With r2SCAN, we obtain for Al2In4NSbAs4 (Pm, No. 6) (+1.5% uniaxial deformation along [100]) a longest N bond length in the first coordination shell of 2.336 angstrom and a mean strain normal to the load axis of -0.406 %.
Calculations on CF5NS2 (P-1) with r2SCAN+D3(BJ) yield a longest N bond length in the first coordination shell of 1.218 angstrom.
Calculations on GaAl2N3 (Imm2) (at 9 GPa) with r2SCAN yield a longest N bond length in the first coordination shell of 1.935 angstrom and a (V − V0)/V0 of -3.938 %.
With r2SCAN, we obtain for CsNO3 (Pmmn, No. 59) a longest N bond length in the first coordination shell of 1.257 angstrom.
With r2SCAN, we obtain for ScGaAl2N4 (Pm) (-1.5% biaxial strain in the (100) plane) a longest N bond length in the first coordination shell of 2.119 angstrom and a strain perpendicular to the (100) plane of 1.329 %.
With r2SCAN, we obtain for ScGaAlN3 (Imm2) a longest N bond length in the first coordination shell of 2.201 angstrom.
Calculations on orthorhombic MgSiN2 (Pna2_1, No. 33) (-1.2% uniaxial deformation along [100]) with r2SCAN yield a longest N bond length in the first coordination shell of 1.753 angstrom and a mean strain normal to the load axis of 0.312 %.
With r2SCAN+D3(BJ), we obtain for C6H4ClNO2 (P1, No. 1) (P = 4 GPa) a longest N bond length in the first coordination shell of 1.337 angstrom and a (V − V0)/V0 of -15.39 %.
With r2SCAN, we obtain for ordered Sc0.25In0.25Al0.5N (C2/m, No. 12) (P = 2 GPa) a longest N bond length in the first coordination shell of 2.264 angstrom and a (V − V0)/V0 of -0.847 %.
With r2SCAN, we obtain for ordered Ga0.5Al0.5BN2 (Cm, No. 8) ((100) in-plane biaxial strain of -2.4%) a longest N bond length in the first coordination shell of 1.873 angstrom and a strain perpendicular to the (100) plane of 1.134 %.
With HSE06, we obtain for Si2CN4 (Aea2, No. 41) (-2.4% uniaxial deformation along [100]) a longest N bond length in the first coordination shell of 1.721 angstrom and a mean strain normal to the load axis of 0.346 %.
With r2SCAN, we obtain for Nb2Ta2AsN3 (Pmm2, No. 25) ((001) in-plane biaxial strain of +0.8%) a longest N bond length in the first coordination shell of 2.316 angstrom and a strain perpendicular to the (001) plane of -0.512 %.